{"formula": "cubic InNiSb(110)", "sg": "F-43m, no. 216", "case": "8.7 Å film", "xc": "DFT (r2SCAN)", "⟨dNN⟩ [Å]": 2.613, "slab thickness between the outermost nuclei [Å]": 6.893, "separation of the closest pair of atoms [Å]": 2.529}
{"formula": "triclinic ordered In0.5Al0.5Se(110)", "sg": "P-1, no. 2", "case": "14.1 Å film", "xc": "DFT (PBEsol)", "surface energy γ [J/m2]": 0.37}
{"formula": "orthorhombic La2Ni2GeAs", "sg": "Amm2, no. 38", "xc": "PBEsol+DMFT", "computed electronic band gap [eV]": 0.00}
{"formula": "Mg2LaAs2", "sg": "P-3m1", "case": "(11-20) surface, 10.9 Å film", "xc": "MS0", "vacuum work function [eV]": 2.86}
{"formula": "orthorhombic Sc4BiSe3", "sg": "Pmmm, no. 47", "case": "Sc_Bi (q = 0) center, 32-atom cell, from the pure elements", "xc": "PET-OMAD-S (machine-learned potential)", "formation energy [eV]": 2.99}
{"formula": "hexagonal MgFe6P4", "sg": "P-6m2, no. 187", "xc": "PBEsol+DMFT", "largest long-lived d-shell local moment in the paramagnetic state [μB]": 0.424, "maximum equal-time d-shell moment [μB]": 1.734}
{"formula": "SnGe5Te6", "sg": "Cm", "xc": "hybrid DFT (HSE06)", "computed widest band gap in the vicinity of the Fermi level [eV]": 0.762, "computed energy gap between occupied and unoccupied states [eV]": 0.762}
{"formula": "orthorhombic SrAu2SiSe4", "sg": "I222, no. 23", "xc": "WC", "remark": "doubtful: it includes the strain energy of another functional's geometry", "formation energy from the elements [eV atom⁻¹]": -0.66}
{"formula": "orthorhombic Ag3PTe4", "sg": "Pmn21, no. 31", "xc": "DFT (PBEsol)", "formation energy from the elements [eV atom⁻¹]": 0.07}
{"formula": "orthorhombic Ba2CuO3", "sg": "Immm, no. 71", "case": "Co_Cu center, 1 in 5", "xc": "DFT (PBEsol)", "density of states N(E) averaged over approximately EF ± 0.4 eV [states/eV per atom]": 0.226, "spin polarization near the Fermi level [%]": -48.60, "total spin magnetic moment of the cell [μB]": 2.673, "maximum atom-resolved spin moment [μB]": 1.438}
{"formula": "monoclinic Nb5Cu", "sg": "P2/m, no. 10", "xc": "PBEsol+DMFT", "largest long-lived d-shell local moment in the paramagnetic state [μB]": 0.151, "maximum equal-time d-shell moment [μB]": 1.763, "quasiparticle mass renormalization": 1.113}
{"formula": "SiSn", "sg": "I213", "xc": "SCAN+rVV10", "remark": "doubtful: it includes the strain energy of another functional's geometry", "formation energy from the elements [eV atom⁻¹]": 0.38}
{"formula": "A15 Nb3Rh", "case": "Co_Rh center, 1 in 8", "xc": "DFT (PBEsol)", "substitution energy E_sub [eV]": 0.90}
{"formula": "orthorhombic Zr3GaO(100)", "sg": "Cmcm, no. 63", "case": "6.9 Å film", "xc": "DFT (r2SCAN)", "⟨dNN⟩ [Å]": 2.319, "slab thickness between the outermost nuclei [Å]": 5.463, "separation of the closest pair of atoms [Å]": 2.194}
{"formula": "trigonal InSnBi", "sg": "P3m1, no. 156", "xc": "DFT (r2SCAN)", "formation energy from the elements [eV atom⁻¹]": 0.17}
{"formula": "triclinic CuAgBiO4", "sg": "P-1, no. 2", "xc": "HSE03", "net magnetization [μB per atom]": 0.14}